DFT results

compound; symmetry; system; functional; remark; result; experiment
Pd5CdAs; P4/mmm; -2.25% uniaxial strain along [001]; MACE-MPA-0 (machine-learned potential); -; volume 16.5 Å³ per atom; -
W3MoSe7Te; Cm; +2.25% shear strain between [001] and [010]; rVV10; doubtful: the k-points may have missed a band edge, or a crossing of bands; mean electron effective mass 0.60 electron masses; -
Na4Cr6TlO12; P-1; -; PBE+U; -; "lattice constant a 6.086 Å; lattice constant b 7.239 Å; lattice constant c 7.320 Å"; -
MgCd3Mn4O8; P3m1; -; PBEsol; not the ground state; volume 14.0 Å³ per atom; -
Fe3PtNi4; P4/mmm; -0.5% uniaxial strain along [001]; PBEsol; -; "density of states within about 0.2 eV of the Fermi level 0.764 states/eV per atom; spin polarisation near the Fermi level -55.70 %; largest spin moment on one atom 2.797 μB; energy relative to the unstrained cell 0.137 meV/atom; uniaxial stress, positive in tension -0.783 GPa"; -
Ga5AlAs6; R3; -; PET-OMat-S (machine-learned potential); without LO-TO splitting; highest zone-center phonon frequency 337 cm⁻¹; -
LaNdBi2; R-3m; -1.5% biaxial strain in the (0001) plane; PBE; -; "lattice constant a 4.593 Å; lattice constant c 23.35 Å; density 8.186 g/cm³; mean distance to the nearest neighbour 3.279 Å; shortest distance from La to its first shell of neighbours 3.309 Å; longest distance from La to its first shell of neighbours 3.309 Å"; -
ordered AlSe0.5S0.5; P-6m2; -0.75% biaxial strain in the (0001) plane; PBE+D3(BJ); -; calculated band gap 1.25 eV; -
AgAlTe2 (silver aluminum ditelluride); I-42d; +2.25% biaxial strain in the (001) plane, other dimensions held; SCAN; -; mean electron effective mass 0.11 electron masses; -
ordered Mg2Si0.5Ge0.5; P4/mmm; -; PBE; -; volume 21.7 Å³ per atom; -
γ′-Cu3Al; -; -2% biaxial strain in the (001) plane; PET-OMat-S (machine-learned potential); -; volume 12.1 Å³ per atom; -
ordered Si0.5Ge0.5; R3m; -; rSCAN; -; calculated smallest direct gap 1.082 eV; -
SrB6; Pm-3m; -; PBE; -; "density 3.421 g/cm³; mean distance to the nearest neighbour 1.903 Å; lattice constant a 4.199 Å; mean distance from the Sr site to its 24 nearest neighbours 3.089 Å"; density 3.39 g/cm³, a = 4.198 Å (cubic)
Co2NiSi6; P-3m1; -0.5% biaxial strain in the (0001) plane; PBEsol; -; strain normal to the (0001) plane 0.295 %; -
BaPbSn2O6; P4/mmm; -0.8% uniaxial strain along [110]; r²SCAN; -; "energy relative to the unstrained cell 0.781 meV/atom; uniaxial stress, positive in tension -1.985 GPa"; -
ordered ReS0.75Se1.25; Cm; -; LDA; -; density of states within about 0.4 eV of the Fermi level 0.303 states/eV per atom; -
Y2MoN2O2; P-6m2; at 2.5 GPa; LAK; -; net magnetic moment 0.18 μB per atom; -
ScTlSe2; R-3m; -3.6% uniaxial strain along [0001], other dimensions held; PBEsol; -; "mean distance to the nearest neighbour 2.803 Å; shortest distance from Tl to its first shell of neighbours 3.137 Å; longest distance from Tl to its first shell of neighbours 3.137 Å"; -
Ag3NiAl4; R3; -; PET-OMat-S (machine-learned potential); without LO-TO splitting; highest zone-center phonon frequency 308 cm⁻¹; -
Ti2N2O; Cmc21; -; PW91; doubtful; hole mass (harmonic mean over directions) 1.837 m_e; -
V3Co2NiSi3; P3m1; -; PBE; -; "lattice constant a 3.824 Å; lattice constant c 9.642 Å; density 5.624 g/cm³; mean distance to the nearest neighbour 2.336 Å"; -
Ta2Mo4Co7; R3m; -; PBEsol; -; volume 12.6 Å³ per atom; -
Hf3NbO8; Cmmm; -; PBEsol; -; volume 10.4 Å³ per atom; -
Ti2PdZn; P4/mmm; -; MACE-MPA-0 (machine-learned potential); -; volume 15.8 Å³ per atom; -
α-quartz BeF2; P3121; +1.5% biaxial strain in the (0001) plane, other dimensions held; PBEsol; -; calculated smallest direct gap 8.457 eV; -
Ga3AlP3As; Cm; -1.5% biaxial strain in the (001) plane; GFN1-xTB (tight binding); -; volume 22.0 Å³ per atom; -
ThSbTe; P4/nmm; -2% biaxial strain in the (100) plane; PBEsol; -; "energy relative to the unstrained cell 6.438 meV/atom; mean in-plane stress, positive in tension -1.959 GPa"; -
MgCdPb2O4; Pm; -; HSE06@PBE; -; calculated band gap 2.96 eV; -
VPt2S6; -; atomically thin sheet; PBE; -; "mean distance to the nearest neighbour 2.398 Å; height between the outermost atoms 2.707 Å; lattice constant a 3.493 Å; lattice constant b 18.07 Å; mean distance from the S site to its 3 nearest neighbours 2.403 Å"; -
Na2BiSbO6; R3; -; PBE; -; calculated smallest direct gap 0.593 eV; -
Ti3Ta2; P3m1; -; LDA; -; density of states within about 0.2 eV of the Fermi level 1.429 states/eV per atom; -
BeBrCl; Ima2; -1% uniaxial strain along [001]; r2SCAN+D3(BJ); -; "lattice constant a 5.362 Å; lattice constant b 5.438 Å; lattice constant c 9.933 Å; density 2.852 g/cm³; mean distance to the nearest neighbour 2.080 Å; shortest distance from Cl to its first shell of neighbours 2.025 Å"; -